formula, space group, theory, result
Ti4VS8, No. 12, r2SCAN, titanium 3d occupation number per atom 2.7; normalized first moment of the occupied Ti 3d projected density of states about EF -3.38 eV; vanadium 3d occupation number per atom 3.8; normalized first moment of the occupied V 3d projected density of states about EF -1.96 eV; sulfur 3p occupation number per atom 4.6; normalized first moment of the occupied S 3p projected density of states about EF -3.86 eV
Th2Co7, P63/mmc, r2SCAN, thorium 6d occupation number per atom 3.2; normalized first moment of the occupied Th 6d projected density of states about EF -2.99 eV; thorium 5f occupation number per atom 0.7; normalized first moment of the occupied Th 5f projected density of states about EF -1.79 eV; cobalt 3d occupation number per atom 7.8; normalized first moment of the occupied Co 3d projected density of states about EF -2.32 eV
Y2MnPt4Al3, P-4m2, r2SCAN, yttrium 4d occupation number per atom 2.0; normalized first moment of the occupied Y 4d projected density of states about EF -2.70 eV; manganese 3d occupation number per atom 5.5; normalized first moment of the occupied Mn 3d projected density of states about EF -3.19 eV; platinum 5d occupation number per atom 9.0; normalized first moment of the occupied Pt 5d projected density of states about EF -4.08 eV
PdRhTe6, No. 148, r2SCAN+rVV10, tellurium 5p occupation number per atom 4.0; normalized first moment of the occupied Te 5p projected density of states about EF -3.42 eV